Calculated properties

At the WC level, tetragonal ordered Mg0.5Cd0.5SiP2 (I-4) shows an electron effective mass of 0.43 m₀.
At the r²SCAN level, tetragonal NaAlSnSe4 (I-4) (remark: doubtful) shows an electron effective mass of 0.37 m₀.
According to r²SCAN, tetragonal Cd3SnSe4 (I-42m) (remark: doubtful) has an electron effective mass of 0.80 m₀.
At the SCAN+rVV10 level, hexagonal Ca3BAsO3 (P63/mmc) shows an electron effective mass of 0.29 m₀.
According to PBEsol+D3, rhombohedral LaFClI (R3m) has an electron effective mass of 1.52 m₀.
At the r²SCAN level, orthorhombic ordered In0.6Ga0.4N (Imm2) shows an electron effective mass of 0.06 m₀.
At the WC level, rhombohedral ordered Ca0.5Sr0.5Se0.5Te0.5 (R3m) shows an electron effective mass of 0.34 m₀.
At the r²SCAN level, monoclinic BaSr2Pb3Se6 (C2/m) shows an electron effective mass of 0.25 m₀.
According to BEEF-vdW, orthorhombic ordered Al2Zr0.5Ti0.5O5 (Amm2) has an electron effective mass of 4.05 m₀.
According to PBEsol, triclinic ZnIn3PTe4 (P1) has an electron effective mass of 0.07 m₀.
According to MS1, Zn2ZrO4 (Pbam) has an electron effective mass of 0.36 m₀.
According to HSE12s, Cd3BiClI2 (Pm) has an electron effective mass of 0.12 m₀.
According to LDA, TlCdRhCl6 (P312) has an electron effective mass of 1.11 m₀.
According to LDA, monoclinic TlK2InCl4 (P2/m) has an electron effective mass of 0.43 m₀.
At the PBEsol level, orthorhombic ordered RbLiTe0.5Se0.5 (Imma) shows an electron effective mass of 0.24 m₀.
According to PBEsol, tetragonal AgCuAl2Te4 (I-42m) has an electron effective mass of 0.09 m₀.